DFT results

RPBE//r²SCAN+rVV10 gives the reaction O-H* + AlMe3 → O-AlMe2* + CH4 (first ligand exchange) on Si(100)-(2×1), with one OH and one H on each dimer, and every OH on the same side of the row (1.18 nm² cell) (remark: not checked against measurements) a binding energy of the reactant to the surface (negative if bound) of -0.16 eV, a ΔE from infinitely separated reactants to infinitely separated products of -1.72 eV, an overall reaction energy at the most favourable site found (isolated reactants → isolated products) of -1.90 eV, an E(adsorbed products before desorption) − E(separated reactants) of -1.57 eV and a desorption energy of the gas-phase product of -0.15 eV.